DFT results

formula; case; theory; remark; result
loss of one H atom from adsorbed CH3C(CH3)OH to the Rh(111) surface, leaving CH3C(CH2)OH* and H*; -; rev-vdW-DF2; not checked against measurements; reaction energy E_rxn, non-interacting separate adsorbates -0.25 eV
bare (110) face of molybdenum; "reaction SiH3(NiPr2) → SiH2(NiPr2)* + H* (SiH3(NiPr2) = (diisopropylamino)silane) at a full inhibitor layer of aniline (bound by aniline → C6H6N* + ½ H2; 2.6 per nm²), less one molecule per cell,, lateral cell area: 1.54 nm²"; optB88-vdW//r2SCAN+rVV10; "not checked against measurements; other bonds change too"; ΔE_rxn (separated reactants → adsorbed products) -3.69 eV
the reaction Ta(NH3)Br* → Ta(HBr)(NH2)* on N-terminated ε-TaN(10-11); -; r2SCAN+rVV10//rev-vdW-DF2; this method puts whole depositions too far uphill; reaction energy E_rxn, non-interacting separate adsorbates 1.62 eV
the reaction SiBr2I* → SiBr2* + I* on Si-terminated hexagonal MoSi2(10-11); -; RPBE//rev-vdW-DF2; "not checked against measurements; the surface itself rearranges"; reaction energy E_rxn, non-interacting separate adsorbates -0.78 eV
PSG with a 1:8 P:Si atomic ratio (modeled as Si32P4O74); reaction Si-O + HF → Si-F + H-O of one molecule with one Si-O bond, for one representative 1.62 Å Si–O bond, attacked Si coordinated by 4 O, leaving O by 2 Si, Si–O–Si angle 148°; r2SCAN+rVV10; "this method missed its lab check on reaction energies; the glass is a bond-switching model"; reaction energy relative to the gas-phase molecule and the pristine glass (negative = exothermic) 0.09 eV
SiI3 loss from the ring (cyclo[CH(SiI3)CHCHCHCH]* → (Cp)* + SiI3*) on the Si-terminated (011) face of IrSi with axes b < a < c; -; r2SCAN+rVV10//rev-vdW-DF2; not checked against measurements; reaction energy E_rxn, non-interacting separate adsorbates -1.11 eV
methylated a-SiO2 slab modeling SiOCH, bearing 2.8 Si-CH3 groups and 1.4 OH groups per nm²; "reaction [C4H12NSi]* + RuCpEt(CO)2 → [C4H12NSi]Ru(C5H5)Et(CO)* + CO (RuCpEt(CO)2 = dicarbonyl(cyclopentadienyl)(ethyl)ruthenium) at a full inhibitor layer of bis(dimethylamino)dimethylsilane (bound by SiMe2(NMe2)2 + H* → SiC4H12N* + C2H7N; 0.7 per nm²), lateral cell area: 1.45 nm²"; r2SCAN+rVV10; "not checked against measurements; one patch of a glass that a learned potential made; the slab may have a lower form"; "ΔE_rxn (separated reactants → adsorbed products) 1.28 eV; reaction energy including product desorption, relative to the separated reactants 1.28 eV"
splitting of chemisorbed or physisorbed C2H5 into CH3* + CH2* on aluminum-terminated θ-CuAl2(001); -; r2SCAN+rVV10//rev-vdW-DF2; not checked against measurements; reaction energy E_rxn, non-interacting separate adsorbates -0.60 eV
bare (0001) face of ruthenium; "reaction TiCl4 → TiCl4* (between the inhibitors) at a full inhibitor layer of bis(dimethylamino)dimethylsilane (bound by SiMe2(NMe2)2 → SiC6H17N2* + ½ H2; 1.9 per nm²), lateral cell area: 1.57 nm²"; optB88-vdW//r2SCAN+rVV10; "not checked against measurements; other bonds change too; the inhibitors move aside, over an unknown barrier"; ΔE_rxn (separated reactants → adsorbed products) -2.02 eV
reaction Al(dmap)(CH3)* → Al(CH3)* + dmap* on Ni(111); dmap: 1-dimethylamino-2-propoxide; rev-vdW-DF2; this method puts whole depositions too far uphill; reaction energy E_rxn, non-interacting separate adsorbates 0.32 eV
the reaction AlH(acac)* → AlH* + acac* on Al/Sc-terminated Al3Sc(111); acac: acetylacetonate; r2SCAN+rVV10//rev-vdW-DF2; this method puts whole depositions too far uphill; reaction energy E_rxn, non-interacting separate adsorbates 0.11 eV
the reaction Ti(HI)(NH)I2* → Ti(NH)I2* + HI* on N/Ti-terminated TiN(100); -; optB88-vdW//rev-vdW-DF2; this method puts whole depositions too far uphill; reaction energy E_rxn, non-interacting separate adsorbates 0.06 eV
bare (111) face of copper; "reaction Hf(MeCp)2Me(OMe) → Hf(MeCp)2(OMe)* + Me* (Hf(MeCp)2Me(OMe) = methoxo(methyl)bis(methylcyclopentadienyl)hafnium) at a full inhibitor layer of ethanol (bound by EtOH → C2H5O* + ½ H2; 4.7 per nm²), lateral cell area: 1.48 nm²"; optB88-vdW//r2SCAN+rVV10; "not checked against measurements; a product has no bond to the surface, and might desorb; the inhibitors move aside, over an unknown barrier"; ΔE_rxn (separated reactants → adsorbed products) 0.68 eV
the reaction CH2NH2* → CHNH2* + H* on Ni-terminated δ-Ni2Si(100) (axes b < a < c); -; optB88-vdW//rev-vdW-DF2; not checked against measurements; reaction energy E_rxn, non-interacting separate adsorbates 0.45 eV
step MoO(OH)* + H* → MoO* + H2O* on Mo5Si3(110) with Si termination; -; r2SCAN+rVV10//rev-vdW-DF2; this method puts whole depositions too far uphill; reaction energy E_rxn, non-interacting separate adsorbates 1.40 eV
reaction H2* + F* → HF* + H* on Si/Ti-terminated C54-TiSi2(131) (axes a < b < c); -; optB88-vdW//rev-vdW-DF2; not checked against measurements; reaction energy E_rxn, non-interacting separate adsorbates 1.44 eV